First-principles data

At the one-shot HSE06 on r²SCAN+rVV10 orbitals and geometries level, a free-standing (001) film of 4 cation layers cut from monoclinic (P21/c) HfO2 (with 2 H2O taken up on each face per 26 Å² cell) (remark: the same calculation in r2SCAN+rVV10 missed its lab check) shows a surface energy σ (mean of both faces, relative to the crystal and free H2O at 0 K) of 0.0 J/m² and a binding energy per adsorbed H2O relative to the pristine film (negative for favorable binding) of -1.278 eV. At the PBEsol on r²SCAN+rVV10 geometries level, an unsupported 8-cation-layer Hf0.5Zr0.5O2 (-111) slab cleaved from the monoclinic P21/c phase (alternating Hf and Zr planes, in-plane lattice parameters relaxed, as-cut areas used, clean surfaces) (remark: not checked against measurements) shows a surface energy σ (mean of both faces) of 1.1 J/m², a relative energy ΔE referenced to monoclinic P21/c bulk of 188.0 meV per cation and an abs. face-to-face vacuum-level offset of 0.04 eV. At the r²SCAN+rVV10 level, a free-standing (110) film of 5 cation layers cut from tetragonal (P42/nmc) ZrO2 (indexed on a 3.6 × 3.6 × 5.2 Å cell, bare, held to its symmetry) (remark: not checked against measurements; keeps its phase only while its symmetry is held) shows a surface energy σ (mean of both faces) of 2.2 J/m², a relative energy ΔE referenced to monoclinic P21/c bulk of 793.6 meV per cation, an E_rel with respect to the lowest minimum located for this film of 175 meV per cation and an abs. face-to-face vacuum-level offset of 0.00 eV.